Computed values

Within r2SCAN, Ca2BN [C2/m] is found to have a shear modulus G of 26 GPa and an E of 65 GPa.

Within r2SCAN, the (20-1) surface of Mo9O26 [P2/c] is found to have a surface energy per unit area of 0.78 J m-2.

The (1-10) face of Rh7AlBa8F40 [P-1] was studied in r2SCAN, where its surface energy per unit area equals 0.21 J m-2.

Sc8Sb4Se3 [C2/m] was studied in r2SCAN, where its net spin moment equals 0.00 μB per atom.

Within LDA against the same mixture relaxed again, ScAu2Al [Fm-3m] (compare: mixture) is found to have an E(compound) − E(competing-phase mixture) in DFT-LDA of 8 meV per atom.

Within r2SCAN, B-niobium pentoxide is found to have a mass density of 5.22 g/cm³, an energy above the lowest-energy combination of other phases of -75 meV per atom and a cohesive energy of 6.76 eV atom⁻¹. When it is measured, the density is 5.29 g/cm³ (B, X-ray). When Nb2O5 (phase not stated) is measured, the cohesive energy is 6.85 eV per atom (atomization enthalpy at 298 K, from measured heats, thermochemical cycle).

Zr4BN3 [Pm-3m] was studied in r2SCAN, where its mean atomic volume equals 12.6 A^3/atom.

BaZnF4 [Cmc21] was studied in HSE06, where its net spin moment equals 0.00 μB per atom.

Within r2SCAN, Al2ZrSi [I-4m2] is found to have a mean atomic volume of 16.4 A^3/atom.

Within r2SCAN+U, ilmenite-type VCuO3 [R-3] is found to have a mean atomic volume of 10.1 A^3/atom.

The (001) face of SrLu2O4 (strontium lutetium oxide) [Pnma] was studied in r2SCAN, where its ionisation energy equals 5.05 eV.

Within HSE06, YCr(BO3)2 [R-3] is found to have a mean atomic volume of 10.2 A^3/atom.